First-principles data

At the r2SCAN meta-GGA level, orthorhombic PtSn₄ (Ccce, orthorhombic) shows a width of the photon-energy range with hyperbolic dispersion of 0.00 eV and an avg. Im ε_inter for λ from 800 to 2500 nm of 62.
At the r²SCAN + SOC level, Li3BS3 (Pnma) shows a valence-band spin splitting of 0.00 meV, a linear spin-splitting coefficient for holes of 0.00 eV Å, a spin-splitting energy ΔE (CB) of 0.00 meV and a coefficient α of the linear-in-k spin splitting in the conduction band of 0.00 eV Å.
According to r2SCAN meta-GGA, double perovskite Sr₂LuIrO₆ has a Lu NQCC (absolute value) of 143 MHz and a maximum lutetium nuclear quadrupole resonance (NQR) frequency of 29.5 MHz.
At the r2SCAN meta-GGA level, monoclinic Tl₂VSe₂F (P2₁/m, monoclinic) shows a magnetic moment on the vanadium atom of 1.92 μ_B.